Calculated properties

DFT (PBEsol) run on Ag (Fm-3m), 1/2⟨110⟩ 60° dislocation, dislocation with b = 1/2⟨110⟩ lying along ⟨110⟩ in the (111) slip plane, periodic dipole model, 25 Å between cores (remark: not checked against measurements) finished: line energy (core and elastic parts) = 0.421 eV/Å, prelogarithmic elastic factor = 0.207 eV/Å, excess volume per unit length = 3.1 Å³/Å
r2SCAN+rVV10 run on silicon (100)-(2×1) with a single iodine on each dimer atom, etch step (*Si)2(*SiI)SiI + I(g) → (*Si)2SiI2 + *SiI• (I• breaking the Si-Si dimer bond), A = 1.18 nm² per surface cell (remark: includes the strain of a crowded layer; the saddle may be that of another motion) finished: Si-I distance at the transition state (a bond that the reaction forms) = 2.52 Å, Si-Si distance at the transition state (a bond that the reaction breaks) = 3.06 Å, lower bound on the transition state's imaginary frequency = 30 cm-1
RPBE on rescaled r2SCAN geometries run on TaC (tantalum carbide) (Fm-3m), H trapped at a vacancy of C, H coordinated by 6 Ta, vacancy formation energy included, H referenced to H2 gas and removed C to elemental C (remark: not checked against measurements) finished: solution energy (without zero-point energy) = 0.67 eV, solution energy (with zero-point energy from r2SCAN) = 0.64 eV
rev-vdW-DF2 run on reaction AlH2(Cp)* → AlH2* + (Cp)* on Al/Ir-terminated IrAl(110) (remark: the barrier may be far too high, as the path may not begin at the reactant's lowest pose) finished: Al-C distance in the transition state (breaking bond) = 2.86 Å, magnitude of the transition state's imaginary frequency (rigid slab) = 95 cm-1, net Bader charge on the adsorbate in the transition state = -0.36 e, zero-point correction to the forward barrier = -0.01 eV
r2SCAN+rVV10 run on Rh_5 cluster on the clean α-Al2O3(0001) surface, non-reacted adsorption configuration (remark: this method missed its lab check; the flat form isn't level) finished: energy of the heaped or upright form less the flat-lying form = 0.37 eV
PBEsol ΔSCF on r2SCAN+rVV10 geometries run on hydroxylated anatase TiO2(001), with 4.7 terminal OH per nm², Ti atom (in Cl2Ti; bonded to 2 Cl, and to 2 O of the surface) of the adsorbed product of the step O-H* + O-TiCl3* → (O)2TiCl2* + HCl (earlier: TiCl4 binds at O-H and loses Cl as HCl), coverage 0.78 per nm² (remark: its lab check passed, but had no case like this; the real surface's full reconstruction is left out; its calibration, in a metal, may not carry over; the product may have lower forms; less sure for a transition metal in a compound) finished: core-level Ti 2p3/2 binding energy (from the vacuum level of the adsorbate-free surface, calibrated to one measured line) = 462.72 eV
LC-ωPBE-D3(BJ)/SMD//B3LYP-D4 run on hydrolytic scission of the Si–N linkage of Si(OH)3-NH2, a molecular model of silicon nitride, facilitated by 1,2-diaminoethane in aqueous medium, explicit solvation by 3 further H2O, 1 mol dm⁻³ etchant, by an associative mechanism (remark: this method missed its lab check; in ωB97M-V/SMD it lies below a neighboring minimum, so is no barrier from that side) finished: Gibbs energy of the second transition state relative to the separated reactants (H transfer, 25 °C) = -4.1 kJ/mol
rev-vdW-DF2//r2SCAN+rVV10 run on bare Ru(0001), reaction Ta(NtBu)(NMe2)3 → Ta(NMe2)3* + NtBu* (Ta(NtBu)(NMe2)3 = (tert-butylimido)tris(dimethylamido)tantalum), 1.01 nm² cell (remark: not checked against measurements) finished: reaction energy (from the separated reactants to the adsorbed products) = -3.16 eV
r2SCAN meta-GGA run on SiO2/Si(110), Si dangling bond (backed by three Si, a centre of the Pb family) near the interface, z = 0.9 Å into Si, with z = 0 at interface 2 (remark: one site in one model; shallow levels aren't counted) finished: stable charge across the gap of Si = 0.00 e
r2SCAN ΔSCF on r2SCAN+rVV10 geometries run on Ir(111), with a quarter layer of O in fcc hollows (2×2), O atom (bonded to Mo, and to Ir of the surface) of intact adsorbed MoO2Cl2, coverage 0.98 per nm² (remark: not checked against measurements; a bond of the surface opens) finished: core-level O 1s binding-energy shift (relative to O bonded to Mo in gaseous MoO2Cl2, after adding the adsorbate-free surface's work function) = -2.91 eV, initial-state part of the O 1s shift (relative to O bonded to Mo in gaseous MoO2Cl2, after adding the adsorbate-free surface's work function) = 0.05 eV, final-state (screening) part of the O 1s shift (relative to O bonded to Mo in gaseous MoO2Cl2, after adding the adsorbate-free surface's work function) = -2.96 eV
r2SCAN on r2SCAN+rVV10 geometries run on SiO2 in non-crystalline form, reaction Si-O + HF → Si-F + H-O of one molecule with one Si-O bond, single typical site: bond length 1.63 Å, Si under attack with 4 O neighbors, departing O with 2 Si neighbors and a bond angle of 126° (remark: barely checked against measurements; a learned potential made the glass; probably about 0.2 eV too low, to judge by coupled cluster on molecules; the highest of 2 saddles) finished: transition-state energy (relative to the free gas and the empty glass) = 1.10 eV, activation barrier (from the molecule's lowest state beside the bond) = 1.42 eV
rev-vdW-DF2 run on reaction CpH* → (Cp)* + H* on Si-terminated TiSi(210) (axes b < c < a) (remark: the saddle is mainly another motion than the bond's breaking) finished: C-H distance in the transition state (breaking bond) = 1.13 Å, magnitude of the transition state's imaginary frequency (rigid slab) = 218 cm-1, net Bader charge on the adsorbate in the transition state = -0.36 e, zero-point correction to the forward barrier = -0.02 eV
rev-vdW-DF2 run on single Cu atom on freestanding 1H-TaS2 monolayer with an S divacancy formed by removing the top and bottom S atoms of one column, initial adsorption site, periodic layer of 46 atoms per supercell finished: work function (on the atom's side) = 5.82 eV
rev-vdW-DF2 run on OH adspecies on the Si termination of tetragonal MoSi2(112) finished: shortest bond from adsorbate O to surface Si = 1.67 Å, O-H bond length within the adsorbate = 0.97 Å
DFT (PBEsol) run on polar orthorhombic (Pca21) Hf0.5Zr0.5O2 with Sc on 6.25% of the cation sites and compensating vacancies on 1.56% of the O sites, (111) film at -3% biaxial strain, one quasi-random Hf15Zr15Sc2O63 cell, uniform polarization reversal through the tetragonal structure (remark: not checked against measurements) finished: energy of the reversed state relative to the start, with the dopants left in place = 1.9 meV per formula unit, spontaneous polarization (half the charge switched along c) = 54.5 μC/cm²
rev-vdW-DF2 run on dissociation of adsorbed RhCl(PF3) into adsorbed Rh(PF3) and Cl on the Al/Rh-terminated RhAl(110) surface (remark: this method puts whole depositions too far uphill) finished: reaction energy (each species adsorbed separately) = 0.16 eV
DD-PBE0 run on N-doped amorphous Ga-Zn-O (one N_O, Ga:Zn = 1:1), O site, originally CN = 3 with r(O–Ga) = 1.84, 1.89 Å and r(O–Zn) = 1.91 Å (remark: a learned potential made the glass; not checked against measurements, and a related check on crystals missed; a single hole may be bound too weakly; one site in one model) finished: effective correlation energy U = 0.49 eV
HSE06 hybrid DFT run on Ge, vanadium at an interstitial site, in the energetically most favorable arrangement on its migration route (remark: a doubtful electronic state; the same calculation in r2SCAN missed its lab check) finished: relaxation volume (charge +1, Fermi level at the valence band top) = 12.3 Å³, relaxation volume (charge +1, Fermi level at the conduction band bottom) = 20.4 Å³
ωB97M-V//ωB97X-D3(BJ) run on gas-phase dissociation Si(nBu)F3 → SiF3 + nBu (remark: not checked against measurements) finished: bond dissociation energy at 0 K = 4.29 eV
HSE06 on r2SCAN geometries run on heavily oxygen-doped GaN (P63mc, 2.78% of the nitrogen replaced, 1.2×10²¹ dopant atoms/cm³), periodic charge-neutral doping, pristine r2SCAN lattice constants, SOC not included (remark: this method missed its lab check) finished: optical effective mass along c (undoped host with as many electrons in rigid bands) = 0.413 m_e, optical effective mass perpendicular to c (undoped host with as many electrons in rigid bands) = 0.465 m_e
transition-state theory on optB88-vdW//r2SCAN+rVV10 run on clean Mo(110) surface, bis(ethylcyclopentadienyl)ruthenium adsorbed on a full inhibitor layer of acetylacetone (enol) (bound by Hacac → C5H7O2* + ½ H2; 3.3 per nm²), slab cell with a surface area of 1.54 nm² (remark: not checked against measurements; with estimated vibrations) finished: Arrhenius activation energy of molecular desorption (250 °C) = 0.70 eV, log10 of the rate constant of molecular desorption in s⁻¹ (150 °C) = 9.9, log10 of the rate constant of molecular desorption in s⁻¹ (250 °C) = 11.5, log10 of the rate constant of molecular desorption in s⁻¹ (350 °C) = 12.6
B3LYP-D4/C-PCM run on aqueous cleavage of the Si-Cl bond of Si(OSiH3)3-Cl (a cluster model of SiO2 with leftover Cl) by acid hydrolysis with H3O⁺, explicit solvation by 3 further H2O, 1 mol dm⁻³ etchant, by an associative mechanism (remark: this method missed its lab check; probably too high, as the hydronium must stay beside the bond) finished: Gibbs energy rise at 25 °C (between the two points that set ωB97M-V's barrier) = 85.5 kJ/mol
HSE06 on r2SCAN geometries run on InGaZnO4 (amorphous, low density, 5.24 g/cm³), Zn atom (bonded to 4 O; to 3 O without the defect; 2.38 Å from the defect) at interstitial H (charge -1; as a hydroxyl; nearest metals Zn at 2.4 Å, Zn at 2.5 Å, Zn at 2.6 Å, In at 3.1 Å and Ga at 3.3 Å) (remark: such values missed their lab check; a learned potential made the glass; metals trap two of the electrons, and in HSE06 such forms are almost never as stable as charge +1; includes a lasting rearrangement of the glass) finished: quadrupole coupling C_Q of ⁶⁷Zn = 14.8 MHz
r2SCAN-D4//ωB97X-D3(BJ) run on electron-induced dipolar dissociation of gaseous RhCl4 into Cl⁻ and RhCl3⁺ (remark: not checked against measurements; a ground state's spin is unsure) finished: thermochemical threshold energy at 0 K = 8.24 eV